Formula, Symmetry, Functional, Volume [Å³ per atom]
Cu2HgSiSeTe3, Cm, DFT-PBEsol, 25.9